{"formula": "Ru2Ta", "sg": "P6_422, hexagonal", "xc": "PET-MAD-S 1.6 (machine-learned potential)", "average volume per atom [Å^3/atom]": 15.4}
{"formula": "CsCl-type rhodium aluminide", "case": "(110)-plane biaxial strain: -1%", "xc": "DFT-PBEsol", "average volume per atom [Å^3/atom]": 13.1}
{"formula": "C2H6Hg2O6S2", "sg": "C2/c, monoclinic", "xc": "r2SCAN+D4", "remark": "doubtful", "hole effective mass mh* harmonically averaged over directions [m_0]": 1.213}
{"formula": "BiCrO3", "sg": "Pm-3m, cubic", "xc": "DFT-r2SCAN", "lattice parameter a [Å]": 3.853, "ρ [g/cc]": 8.971, "nearest-neighbor distance averaged over all atoms [Å]": 2.086, "expt.": "BiCrO3 (perovskite, C2/c): density 8.715 g/cm³ (from unit-cell volume)"}
{"formula": "Ge3Se4", "sg": "C2/m, monoclinic", "case": "under biaxial strain of +1.6% in the (010) plane, other dimensions fixed", "xc": "DFT-r2SCAN", "nearest-neighbor distance averaged over all atoms [Å]": 2.652, "shortest bond length from Se to its first coordination sphere [Å]": 2.606, "maximum distance from Se to its first-shell neighbors [Å]": 2.854}
{"formula": "ordered Ta1.5Nb0.5O5", "sg": "P1, triclinic", "xc": "evGW0@r2SCAN", "theoretical bandgap energy [eV]": 4.67}
{"formula": "Sn6Ge5Si", "sg": "P3m1", "xc": "DFT-PBEsol", "average volume per atom [Å^3/atom]": 28.3}
{"formula": "AlH5Na2", "sg": "P4/mmm, tetragonal", "case": "(110)-plane biaxial strain: +3.6%", "xc": "DFT-PBEsol", "hole effective mass mh* harmonically averaged over directions [m_0]": 0.923, "median energy of optical transitions [eV]": 6.519, "strain energy [meV atom⁻¹]": 4.524, "mean in-plane stress (negative in compression) [GPa]": 1.703}
{"formula": "IrSn", "sg": "Pm-3m", "xc": "DFT-PBEsol", "enthalpy of formation [eV atom⁻¹]": 0.07}
{"formula": "BaLa2Ir", "sg": "R-3m", "case": "+1% biaxial strain in the (0001) plane, other dimensions held", "xc": "AM05", "electronic DOS in a window of about ±0.2 eV centered on the Fermi energy [states/eV per atom]": 0.902, "mean Fermi velocity ⟨vF⟩ [10⁵ m/s]": 2.907}
{"formula": "CsCuRb4Sb2", "sg": "R-3m, rhombohedral", "case": "+2.25% shear deformation between [0001] and [1-100]", "xc": "DFT-PBEsol", "strain energy [meV atom⁻¹]": 0.126, "shearing stress [GPa]": 0.047}
{"formula": "F5GaMg", "sg": "C2/c, monoclinic", "xc": "DFT-HSE06", "average volume per atom [Å^3/atom]": 12.0}
{"formula": "Ga4SbBi3", "sg": "P-43m", "xc": "SCAN", "average volume per atom [Å^3/atom]": 31.0}
{"formula": "C12H10Cl2HgN2O4", "sg": "P-1, triclinic", "case": "under 0.5 GPa", "xc": "rVV10", "remark": "doubtful", "hole effective mass mh* harmonically averaged over directions [m_0]": 2.050}
{"formula": "InSiO3", "sg": "P-31m", "case": "-3% uniaxial strain along [1-100], other dimensions held", "xc": "TASK", "CBM effective mass [m_0]": 0.41}
{"formula": "CdFO2P", "sg": "P2_1/m, monoclinic", "xc": "HSE06+D3", "theoretical Eg^dir [eV]": 2.926}